DFT results

hexagonal HfPtAl [P6̄2m], substitutional Ag on the Pt site (Ag_Pt) (next to 3 Al and 6 Hf), substitution level 1/9 | DFT (PBEsol) | unit-cell edge length a: 7.055 Å | lattice parameter c: 3.609 Å | average distance from the impurity site to the 9 nearest atoms: 2.810 Å | volume change per atom: 0.613 %